Computed values

According to r2SCAN+SOC, the point defect V_W× in WMoO2S2 [P-6m2] (vs. pure elements, 24 atoms/cell) (remark: doubtful: it includes the strain energy of another functional's geometry) has a defect formation enthalpy ΔHf of 5.90 eV.
At the rVV10 level, a 2D form of Hf2S3Se [Cm] (thickness of 3 layers) shows a cleaving energy of 0.39 J/m².
According to optB88-vdW, a (001)-oriented surface of naquite (iron monosilicide) (4.4 Å slab) (remark: doubtful: it includes the strain energy of another functional's geometry) has a surface energy σ of 2.46 J/m².
At the GGA-PBEsol level, the (110) surface of Fe3NiB2 [Fmm2] (3.6 Å film) shows an average distance from each atom to its closest neighbor of 1.970 angstrom, a distance between the top and bottom atomic planes of the slab of 2.448 angstrom and a separation of the closest pair of atoms of 1.830 angstrom.
According to SevenNet-l3i5 (machine-learned potential), TiNbNi2Al4 [Pmm2] has a volume per atom of 14.4 Å^3/atom.
According to PBE+D3(BJ), the point defect Sn_Sb (site 3 of 3) in BiSb3Se2Te4 [R3m] (with 11.1% tin) has an a-axis lattice constant of 4.201 angstrom, a c of 58.76 angstrom, a doped-site bond distance d_avg, averaged over the 6 nearest neighbours of 3.003 angstrom and a ΔV/V (per-atom volumes) of -0.255 %.
According to SevenNet-0 (machine-learned potential), SnGe(100) surface [Fmmm] (8.2 Å slab) has a surface energy σ of 0.27 J/m².
At the DFT-LDA level, cubic potassium fluorosilicate(110) surface [Fm-3m] (5.7 Å slab) shows an electron affinity χ of 1.69 eV.
According to r2SCAN+rVV10, the (110) surface of Ta [Im-3m] (9.3 Å film) (remark: doubtful: it includes the strain energy of another functional's geometry) has a surface energy σ of 2.78 J/m². When Ta (bcc, Im-3m) is measured, the mean surface energy is 2.9 J/m² (best value, extrapolated to 0 K).
At the r2SCAN+rVV10 level, the point defect V_O× (site 3 of 4) in LuScSi2O7 [C2] (vs. pure elements, 33 atoms/cell) (remark: doubtful: it includes the strain energy of another functional's geometry) shows a defect formation enthalpy ΔHf of 5.98 eV.
At the AM05 level, the point defect Si_Ge× in GeSi5 [I-4m2] (Si-rich environment, 30 atoms per supercell) (remark: doubtful: it includes the strain energy of another functional's geometry) shows a defect formation enthalpy ΔHf of 0.00 eV.
According to GGA-PBE, orthorhombic nickel germanide has a density of states N(E) averaged over approximately EF ± 0.2 eV of 0.326 states/eV per atom.
At the GGA-PBEsol level, the (100) surface of ZrCuSi2 [P4/nmm] (7.4 Å film) shows an average distance from each atom to its closest neighbor of 2.452 angstrom, a distance between the top and bottom atomic planes of the slab of 5.698 angstrom and a separation of the closest pair of atoms of 2.264 angstrom.
According to r2SCAN+D3(BJ), WSnS4 [Imma] has a density of states N(E) averaged over approximately EF ± 0.4 eV of 0.363 states/eV per atom.
According to HSE06@PBE, YNbN2S [P-6m2] has a theoretical band gap Eg of 1.15 eV.
According to GGA-PBEsol, MgZn2SeTe2(100) surface [Imm2] (8.5 Å slab) has a valence band maximum below the vacuum level of 5.46 eV.